Computed values

When Mo4S5Se3 [Pm, #6] (ordered Pm structure with 55% unlike-atom pairs) is calculated with GW (G0W0 from PBEsol), the calculated min. direct gap is 1.492 eV. When the indium gallium phosphide InGa2P3 [R3, #146] is calculated with HSE06@PBE, the calculated min. direct gap is 1.522 eV. When K2NaAlF6 [Fm-3m] (+3% biaxial strain in the (110) plane) is calculated with revPBE+D3(BJ), the calculated min. direct gap is 6.931 eV. When Pd3P2S8 [P-3m1] (-1.5% biaxial strain in the (0001) plane, other dimensions held) is calculated with rev-vdW-DF2, the calculated min. direct gap is 1.474 eV. When As3NSi3 [P63/m, #176] (+1.5% (0001) biaxial strain) is calculated with r2SCAN, the calculated min. direct gap is 1.335 eV. When Mg2Cd2Zn3O7 [R3m] (-2.4% biaxial strain in the (0001) plane) is calculated with BLYP+D3 (remark: doubtful: the gap is so narrow that the bands may be crossed or inverted), the calculated min. direct gap is 0.102 eV. When Bi2O2Se [I4/mmm, #139] (uniaxial strain ∥ [001]: +4.5%, transverse dimensions constant) is calculated with PBE+D3(BJ), the calculated min. direct gap is 1.375 eV. We ran HSE06@PBE on Li2TaNbO6 [R-3] (+2.4% uniaxial strain along [0001], other dimensions held) and found that its calculated min. direct gap is 4.979 eV.